formula & symmetry & system & functional & result \\
\hline
VPO$_{5}$ & No. 59 & non-spin-polarized & r2SCAN & volumetric mass density 2.82 g/cm³; cohesive energy (E$_{coh}$) 5.43 eV/atom \\
Cr$_{2}$Ge & No. 129 & - & r2SCAN & volumetric mass density 6.47 g/cm³; energy relative to the most stable decomposition products -5 meV atom⁻¹; cohesive energy (E$_{coh}$) 3.63 eV/atom; density of states at the Fermi level 0.32 per eV per atom \\